Calculated properties

- wurtzite BeO (P63mc), Ni on Be's site: HSE06 d_min(Ni–O), q = +1 1.80 Å, Ni displacement from the ideal lattice site, charge state +1 0.05 Å, d_min(Ni–O), q = 0 1.87 Å, Ni displacement from the ideal lattice site, charge state 0 0.11 Å, d_min(Ni–O), q = -1 1.92 Å, Ni displacement from the ideal lattice site, charge state -1 0.02 Å
- ferroelectric LiNbO3 (R3c), interstitial Ni: HSE06 d_min(Ni–O), q = +4 1.83 Å, d_min(Ni–O), q = +3 1.86 Å, d_min(Ni–O), q = +2 2.05 Å, d_min(Ni–O), q = +1 2.01 Å, d_min(Ni–O), q = 0 1.80 Å